Relaxed structures from a DFT study of the reaction B(C2H5)3(g) + NH2* → NH(B(C2H5)2)* + C2H6(g) (exchange with a surface group; the two bonds swap partners) at a surface In atom on otherwise H-covered InN(0001)

They can include metastable forms and reference structures, such as a clean host or a free molecule. Learned potentials proposed many of the starting structures, and made any amorphous part.

A slab (B4C6F9H34In48N49), relaxed in r2SCAN+rVV10 with the first 45 atoms held:
150
Lattice="12.2549 0 0 -6.1275 10.6131 0 0 0 30" pbc="T T F"
F 3.507 1.156 6
F 9.5 2.459 6
F -0.753 3.46 6
F -2.62 4.693 6
F 3.373 5.997 6
F 5.375 6.998 6
F 3.507 8.231 6
F -2.754 9.535 6
F -0.753 10.536 6
B 4.085 0 6.457
B -2.042 3.538 6.457
B 4.085 7.075 6.457
H 10.213 0 6.987
H 1.021 1.769 6.987
H 7.149 1.769 6.987
H 4.085 3.538 6.987
H 1.021 5.307 6.987
H 7.149 5.307 6.987
H -2.043 7.075 6.987
H -5.106 8.844 6.987
H 1.021 8.844 6.987
N 4.085 0 7.997
N 10.213 0 7.997
N 1.021 1.769 7.997
N 7.149 1.769 7.997
N -2.042 3.538 7.997
N 4.085 3.538 7.997
N 1.021 5.307 7.997
N 7.149 5.307 7.997
N -2.043 7.075 7.997
N 4.085 7.075 7.997
N -5.106 8.844 7.997
N 1.021 8.844 7.997
In 2.042 0 8.685
In 8.17 0 8.685
In -1.021 1.769 8.685
In 5.106 1.769 8.685
In 2.042 3.538 8.685
In 8.17 3.538 8.685
In -1.021 5.307 8.685
In 5.106 5.307 8.685
In -4.085 7.075 8.685
In 2.042 7.075 8.685
In -1.021 8.844 8.685
In 5.106 8.844 8.685
N -1.015 1.76 10.848
N 5.103 1.773 10.849
N 2.045 3.539 10.828
N 8.165 3.535 10.845
N -1.017 5.31 10.847
N 5.106 5.3 10.845
N 2.037 7.074 10.842
N 8.166 7.081 10.825
N -1.016 8.846 10.845
N 5.107 8.849 10.84
N 2.047 10.611 10.827
N 2.037 -0.001 10.85
In 7.147 1.762 11.542
In -2.04 3.533 11.544
In 7.149 5.31 11.541
In -2.047 7.08 11.534
In 4.085 7.078 11.545
In 1.026 8.844 11.549
In 4.083 0 11.559
In 1.027 1.774 11.553
In 4.081 3.54 11.559
In 1.027 5.305 11.554
In 7.141 8.844 11.555
In 4.086 10.608 11.557
N 1.037 1.788 13.704
N 7.148 1.751 13.69
N 4.072 3.545 13.713
N 10.215 3.528 13.725
N 1.033 5.3 13.703
N 7.158 5.32 13.685
N -2.057 7.085 13.676
N 4.085 7.08 13.712
N 1.036 8.848 13.694
N 7.133 8.838 13.702
N -2.045 10.611 13.748
N 4.081 10.601 13.706
In -1 1.734 14.388
In 5.12 1.796 14.393
In 8.137 3.534 14.366
In -1.014 5.338 14.361
In 5.123 5.308 14.391
In -4.084 7.084 14.437
In 2.035 7.076 14.416
In -0.995 8.81 14.387
In 5.104 8.847 14.443
In -4.126 10.608 14.395
In 2.041 3.547 14.474
In 2.046 10.609 14.45
N 8.137 3.517 16.531
N -1.039 5.346 16.517
N 5.15 5.298 16.539
N -0.984 1.739 16.56
N 5.117 1.792 16.581
N 2.043 3.56 16.627
N -4.083 7.093 16.558
N 2.018 7.075 16.564
N -0.995 8.806 16.557
N 5.102 8.855 16.608
N -4.131 10.611 16.567
N 2.046 10.61 16.574
In -2.04 3.534 16.871
In -2.05 10.594 16.883
In 4.077 7.057 17.122
In 4.088 3.578 17.303
In 7.19 5.325 17.343
In 10.195 0.004 17.406
In 7.174 1.741 17.385
In 1.032 1.78 17.42
In 0.982 5.326 17.383
In -2.07 7.076 17.396
In 7.147 8.821 17.413
In 1.04 8.853 17.4
H 3.141 6.202 19.04
H 10.22 0.118 19.133
H 7.119 1.833 19.119
H 7.247 5.215 19.076
H 0.714 5.444 19.082
H 4.988 6.267 19.11
H -2.044 7.093 19.123
H -5.104 8.841 19.145
H 1.017 8.854 19.132
H 1.069 1.726 19.15
N 4.606 3.669 19.431
H 5.627 3.676 19.439
C 4.042 6.275 19.688
H 4.365 2.771 19.849
H 3.906 8.464 19.981
H 2.042 3.953 20.084
B 4.081 4.798 20.493
C 3.985 7.534 20.551
C 2.631 4.255 20.962
H 1.441 6.057 21.249
H 3.136 7.497 21.231
H 4.892 7.604 21.153
H 6.111 5.369 21.306
H 2.788 3.319 21.52
H 6.013 2.87 21.662
C 5.189 4.902 21.681
C 1.772 5.183 21.817
H 0.872 4.687 22.188
C 5.551 3.578 22.359
H 4.812 5.59 22.447
H 2.324 5.55 22.687
H 4.67 3.088 22.781
H 6.264 3.716 23.175

A slab (B4C6F9H34In48N49), relaxed in r2SCAN+rVV10 with the first 45 atoms held:
150
Lattice="12.2549 0 0 -6.1275 10.6131 0 0 0 30" pbc="T T F"
F 3.507 1.156 6
F 9.5 2.459 6
F -0.753 3.46 6
F -2.62 4.693 6
F 3.373 5.997 6
F 5.375 6.998 6
F 3.507 8.231 6
F -2.754 9.535 6
F -0.753 10.536 6
B 4.085 0 6.457
B -2.042 3.538 6.457
B 4.085 7.075 6.457
H 10.213 0 6.987
H 1.021 1.769 6.987
H 7.149 1.769 6.987
H 4.085 3.538 6.987
H 1.021 5.307 6.987
H 7.149 5.307 6.987
H -2.043 7.075 6.987
H -5.106 8.844 6.987
H 1.021 8.844 6.987
N 4.085 0 7.997
N 10.213 0 7.997
N 1.021 1.769 7.997
N 7.149 1.769 7.997
N -2.042 3.538 7.997
N 4.085 3.538 7.997
N 1.021 5.307 7.997
N 7.149 5.307 7.997
N -2.043 7.075 7.997
N 4.085 7.075 7.997
N -5.106 8.844 7.997
N 1.021 8.844 7.997
In 2.042 0 8.685
In 8.17 0 8.685
In -1.021 1.769 8.685
In 5.106 1.769 8.685
In 2.042 3.538 8.685
In 8.17 3.538 8.685
In -1.021 5.307 8.685
In 5.106 5.307 8.685
In -4.085 7.075 8.685
In 2.042 7.075 8.685
In -1.021 8.844 8.685
In 5.106 8.844 8.685
N 5.105 1.773 10.848
N 11.235 1.76 10.848
N 2.044 3.54 10.828
N 8.165 3.535 10.847
N -1.019 5.31 10.846
N 5.108 5.303 10.844
N -4.088 7.079 10.826
N 2.039 7.077 10.842
N -1.014 8.845 10.847
N 5.105 8.849 10.841
N -4.088 10.609 10.849
N 2.045 10.611 10.828
In 1.024 1.771 11.542
In 7.147 1.762 11.546
In -2.041 3.535 11.546
In 1.025 5.31 11.548
In 7.149 5.31 11.544
In -2.046 7.08 11.537
In 4.085 7.078 11.55
In 4.085 0 11.558
In 4.084 3.541 11.553
In 1.028 8.844 11.555
In 7.139 8.843 11.553
In 4.083 10.607 11.56
N 4.086 0 13.747
N 1.031 1.779 13.69
N 7.146 1.751 13.694
N -2.039 3.533 13.729
N 4.077 3.548 13.704
N 1.03 5.308 13.694
N 7.157 5.32 13.689
N -2.054 7.085 13.68
N 4.086 7.078 13.718
N 1.039 8.847 13.702
N 7.13 8.835 13.699
N 4.075 10.6 13.71
In -1.002 1.734 14.384
In 5.118 1.802 14.397
In 2.036 3.544 14.437
In 8.137 3.534 14.37
In -1.009 5.341 14.37
In 5.123 5.306 14.4
In -4.084 7.085 14.437
In 2.036 7.074 14.426
In -0.994 8.813 14.391
In 5.103 8.848 14.446
In -4.125 10.605 14.385
In 2.041 10.612 14.462
N 8.141 3.513 16.534
N -1.028 5.349 16.533
N 8.163 0.005 16.589
N -0.988 1.738 16.556
N 5.107 1.808 16.588
N 2.031 3.549 16.569
N 5.153 5.293 16.554
N -4.08 7.094 16.555
N 2.019 7.068 16.578
N -0.994 8.815 16.561
N 5.1 8.859 16.611
N -4.13 10.604 16.554
In -2.037 3.536 16.874
In -2.051 10.602 16.885
In 4.084 7.059 17.138
In 4.062 3.589 17.292
In 10.191 0.009 17.407
In 1.037 1.782 17.382
In 7.162 1.753 17.4
In 0.996 5.303 17.377
In 7.197 5.321 17.355
In -2.071 7.083 17.397
In 7.149 8.82 17.41
In 1.039 8.852 17.408
H 3.236 6.229 19.047
H 10.221 0.14 19.134
H 1.121 1.748 19.115
H 7.03 1.868 19.13
H 0.883 5.221 19.1
H 7.326 5.263 19.076
H 5.091 6.241 19.117
H -2.004 7.09 19.125
H 1.025 8.827 19.141
H -5.091 8.86 19.141
N 3.982 3.597 19.489
H 3.133 3.073 19.708
C 4.145 6.307 19.685
H 4.742 2.976 19.765
H 4.153 8.506 19.957
C 4.1 7.577 20.53
B 4.053 4.871 20.554
H 6.28 4.569 20.73
H 1.485 3.201 20.85
H 1.956 5.602 21.05
H 3.182 7.607 21.117
H 4.942 7.586 21.223
C 5.419 4.662 21.406
C 2.7 4.912 21.468
C 1.987 3.585 21.745
H 5.234 2.52 21.86
H 5.615 5.57 21.989
H 2.671 2.807 22.095
C 5.417 3.474 22.371
H 2.985 5.358 22.43
H 1.206 3.691 22.502
H 6.371 3.368 22.892
H 4.64 3.579 23.131

A slab (B4C6F9H34In48N49), relaxed in r2SCAN+rVV10 with the first 45 atoms held:
150
Lattice="12.2549 0 0 -6.1275 10.6131 0 0 0 30" pbc="T T F"
F 3.507 1.156 6
F 9.5 2.459 6
F -0.753 3.46 6
F -2.62 4.693 6
F 3.373 5.997 6
F 5.375 6.998 6
F 3.507 8.231 6
F -2.754 9.535 6
F -0.753 10.536 6
B 4.085 0 6.457
B -2.042 3.538 6.457
B 4.085 7.075 6.457
H 10.213 0 6.987
H 1.021 1.769 6.987
H 7.149 1.769 6.987
H 4.085 3.538 6.987
H 1.021 5.307 6.987
H 7.149 5.307 6.987
H -2.043 7.075 6.987
H -5.106 8.844 6.987
H 1.021 8.844 6.987
N 4.085 0 7.997
N 10.213 0 7.997
N 1.021 1.769 7.997
N 7.149 1.769 7.997
N -2.042 3.538 7.997
N 4.085 3.538 7.997
N 1.021 5.307 7.997
N 7.149 5.307 7.997
N -2.043 7.075 7.997
N 4.085 7.075 7.997
N -5.106 8.844 7.997
N 1.021 8.844 7.997
In 2.042 0 8.685
In 8.17 0 8.685
In -1.021 1.769 8.685
In 5.106 1.769 8.685
In 2.042 3.538 8.685
In 8.17 3.538 8.685
In -1.021 5.307 8.685
In 5.106 5.307 8.685
In -4.085 7.075 8.685
In 2.042 7.075 8.685
In -1.021 8.844 8.685
In 5.106 8.844 8.685
N -1.019 1.765 10.846
N 5.108 1.775 10.844
N 2.047 3.535 10.832
N 8.166 3.539 10.847
N -1.021 5.317 10.847
N -4.081 7.079 10.827
N 2.038 7.079 10.849
N -1.019 8.837 10.837
N 5.112 8.843 10.847
N -4.092 10.61 10.838
N 2.039 10.608 10.826
N 5.102 5.3 10.852
In 1.025 1.763 11.547
In 7.149 1.764 11.543
In -2.039 3.541 11.548
In 1.022 5.306 11.541
In 7.149 5.315 11.539
In -2.044 10.608 11.536
In 4.081 10.609 11.538
In 4.086 3.531 11.567
In -2.043 7.084 11.562
In 4.083 7.077 11.557
In -5.101 8.845 11.557
In 1.012 8.846 11.558
N 1.029 1.762 13.693
N 7.159 1.753 13.688
N -2.036 3.546 13.73
N 4.082 3.518 13.732
N 1.024 5.302 13.689
N 7.15 5.329 13.688
N -2.05 7.095 13.709
N 4.081 7.078 13.749
N -5.088 8.844 13.702
N 1.003 8.853 13.704
N -2.045 10.603 13.692
N 4.075 10.605 13.681
In 2.05 0 14.434
In 5.127 1.731 14.401
In 11.245 1.736 14.372
In 2.019 3.533 14.419
In 8.136 3.543 14.363
In -1.008 5.349 14.392
In 5.125 5.285 14.38
In 1.998 7.083 14.394
In 5.135 8.877 14.39
In 2.047 10.602 14.44
In -4.082 7.081 14.459
In -1.03 8.853 14.459
N 11.226 1.734 16.538
N 8.137 3.568 16.52
N 2.033 0.01 16.568
N 5.162 1.74 16.558
N 2.018 3.533 16.565
N -0.996 5.348 16.566
N 5.121 5.285 16.591
N 1.995 7.071 16.566
N 8.165 7.073 16.585
N -1.027 8.853 16.603
N 5.13 8.874 16.562
N 2.054 10.593 16.559
In -2.044 3.547 16.873
In 4.069 7.095 16.899
In 4.078 3.489 17.118
In 4.078 0.014 17.295
In 0.998 1.754 17.365
In 7.205 1.754 17.356
In 1.026 5.294 17.411
In 7.182 5.324 17.413
In -2.058 7.095 17.403
In -5.085 8.845 17.385
In 1.011 8.869 17.401
In 4.058 10.61 17.403
H 3.218 2.636 19.015
H 0.92 1.781 19.097
H 7.407 1.915 19.06
H 5.064 2.799 19.116
H 7.077 5.232 19.14
H 1.045 5.278 19.141
H -2.043 7.07 19.139
H 1.04 8.823 19.134
H -5.096 8.888 19.124
H 4.133 10.601 19.13
N 3.736 0.147 19.466
H -3.397 10.597 19.54
C 4.102 2.806 19.665
H 3.954 5.008 19.814
H -1.979 9.917 19.867
H 6.179 0.506 20.304
C 3.921 4.108 20.441
B 4.117 1.355 20.533
H 6.633 2.869 21.006
H 2.958 4.111 20.952
C 5.581 0.963 21.106
H 2.002 1.797 21.223
H 4.704 4.217 21.19
C 2.911 1.335 21.632
C 6.422 2.076 21.73
H 5.452 0.16 21.848
H 2.638 0.281 21.798
H 7.388 1.708 22.084
H 5.918 2.541 22.58
C 3.21 1.938 23.007
H 3.466 2.997 22.951
H 4.051 1.429 23.482
H 2.355 1.848 23.681

A slab (B4C4F9H28In48N49), relaxed in r2SCAN+rVV10 with the first 45 atoms held:
142
Lattice="12.2549 0 0 -6.1275 10.6131 0 0 0 30" pbc="T T F"
F 3.507 1.156 6
F 9.5 2.459 6
F -0.753 3.46 6
F -2.62 4.693 6
F 3.373 5.997 6
F 5.375 6.998 6
F 3.507 8.231 6
F -2.754 9.535 6
F -0.753 10.536 6
B 4.085 0 6.457
B -2.042 3.538 6.457
B 4.085 7.075 6.457
H 10.213 0 6.987
H 1.021 1.769 6.987
H 7.149 1.769 6.987
H 4.085 3.538 6.987
H 1.021 5.307 6.987
H 7.149 5.307 6.987
H -2.043 7.075 6.987
H -5.106 8.844 6.987
H 1.021 8.844 6.987
N 4.085 0 7.997
N 10.213 0 7.997
N 1.021 1.769 7.997
N 7.149 1.769 7.997
N -2.042 3.538 7.997
N 4.085 3.538 7.997
N 1.021 5.307 7.997
N 7.149 5.307 7.997
N -2.043 7.075 7.997
N 4.085 7.075 7.997
N -5.106 8.844 7.997
N 1.021 8.844 7.997
In 2.042 0 8.685
In 8.17 0 8.685
In -1.021 1.769 8.685
In 5.106 1.769 8.685
In 2.042 3.538 8.685
In 8.17 3.538 8.685
In -1.021 5.307 8.685
In 5.106 5.307 8.685
In -4.085 7.075 8.685
In 2.042 7.075 8.685
In -1.021 8.844 8.685
In 5.106 8.844 8.685
N 5.107 1.772 10.849
N 11.233 1.766 10.846
N 2.049 3.532 10.832
N 8.166 3.538 10.846
N -1.029 5.319 10.846
N -4.077 7.08 10.828
N 2.034 7.083 10.85
N -1.019 8.837 10.837
N 5.113 8.849 10.844
N -4.09 10.608 10.838
N 2.038 10.608 10.825
N 5.106 5.297 10.854
In 1.023 1.758 11.542
In 7.152 1.764 11.543
In 1.016 5.304 11.525
In 7.157 5.315 11.539
In 4.085 7.081 11.541
In -2.044 10.602 11.543
In 4.077 10.611 11.54
In -2.041 3.543 11.552
In 4.086 3.53 11.571
In -2.041 7.089 11.572
In -5.101 8.844 11.558
In 1.007 8.852 11.565
N 1.024 1.752 13.687
N 7.165 1.753 13.687
N -2.041 3.549 13.733
N 4.082 3.52 13.748
N 1.012 5.293 13.669
N 7.167 5.33 13.689
N -2.042 7.108 13.723
N 4.087 7.087 13.725
N -5.09 8.841 13.701
N 1 8.861 13.712
N -2.046 10.591 13.701
N 4.066 10.607 13.684
In 5.135 1.715 14.386
In 11.24 1.736 14.372
In 1.998 3.529 14.394
In 8.136 3.539 14.381
In 5.137 5.306 14.35
In -1.012 5.352 14.397
In 2.001 7.073 14.354
In 5.134 8.884 14.391
In -4.082 10.608 14.446
In -4.076 7.088 14.469
In -1.021 8.857 14.504
In 2.045 10.606 14.463
N 5.161 1.732 16.549
N 11.223 1.734 16.531
N 8.137 3.564 16.543
N 1.998 7.034 16.5
N 2.014 0 16.57
N 8.164 0.001 16.588
N 2.007 3.521 16.558
N -0.992 5.347 16.569
N 5.13 5.296 16.57
N -4.079 7.082 16.594
N 5.116 8.878 16.559
N -1.004 8.866 16.662
In -2.039 3.546 16.881
In 4.076 3.483 16.927
In 4.057 7.1 16.883
In 4.054 0.009 17.372
In 10.181 0.002 17.41
In 0.995 1.741 17.373
In 7.181 1.768 17.399
In 1.031 5.3 17.403
In 7.188 5.335 17.416
In -2.051 7.095 17.43
In -5.093 8.848 17.407
In 1.052 8.838 17.406
H 1.51 8.531 19.048
H 10.264 0.037 19.135
H 0.834 1.88 19.095
H 7.247 1.967 19.115
H 1.104 5.276 19.13
H 7.05 5.258 19.139
H 7.06 8.826 19.136
H -2.025 6.996 19.161
N 3.604 0.574 19.331
H -0.015 10.404 19.426
H 2.64 0.868 19.454
C -0.423 10.216 20.433
B 4.286 0.288 20.53
H -0.581 9.128 20.465
H 1.573 10.071 21.303
H 6.966 1.056 21.446
C 0.629 10.597 21.469
H 2.679 1.134 21.826
C 3.6 0.551 21.931
H -3.522 9.224 22.031
H 0.287 10.353 22.477
H 4.267 1.137 22.574
C -2.845 9.833 22.635
H -1.941 9.245 22.801
H -3.321 9.99 23.605
